DFT results

compound  case  method  remark  ⁶⁷Zn isotropic hf coupling [MHz]  principal ⁶⁷Zn HFCC (smallest in magnitude) [MHz]  intermediate-magnitude principal value of the ⁶⁷Zn hyperfine tensor [MHz]  ⁶⁷Zn hyperfine tensor eigenvalue of greatest magnitude [MHz]
amorphous InGaZnO₄ quenched at 3 K/ps  Zn atom (neighbours O at 1.93, 1.98 and 1.99 Å; nearest metal Ga at 2.99 Å; 2.12 Å from the defect) at an O vacancy (charge +1; the missing O was bonded to 1 In, 1 Ga and 2 Zn; nearest metals Ga at 1.8 Å, Zn at 2.1 Å, Zn at 2.5 Å, In at 2.6 Å and Ga at 3.5 Å)  HSE06 on r2SCAN geometries  not checked against measurements; a learned potential made the glass; it may ionize in a larger cell; the isotropic part lacks core polarization; this form is never the stable one in HSE06  172  163  164  187